Q: What does LAK ΔSCF on r2SCAN geometries give for an In atom (neighbours O at 2.02, 2.07, 2.12, 2.13 and 2.64 Å; nearest metal Zn at 3.03 Å; 2.85 Å from the defect) at interstitial H (charge +1; as a hydroxyl; nearest metals Ga at 2.3 Å, Ga at 2.3 Å, Zn at 2.5 Å, In at 2.9 Å and In at 3.0 Å) in amorphous InGaZnO4 of low density (5.53 g/cm³) (remark: not checked against measurements; a learned potential made the glass; includes a lasting rearrangement of the glass; without the cell's charged background, about 0.2 eV higher per unit of positive charge)?
A: The In 3d core-level binding energy shift relative to the In average in the defect-free film is 0.03 eV.